First-principles data

formula, space group, system, functional, result
CdHg₂Zn₂Te₅, "Cm, #8", -, HSE06@PBE, calculated minimum direct band gap 1.166 eV
titanium(II) oxide, -, "(10-11)-oriented film, approx. thickness 7 Å, Se instead of the outermost O", PBEsol, mean density of states in a window of roughly ±0.2 eV centred on EF 0.702 states/eV per atom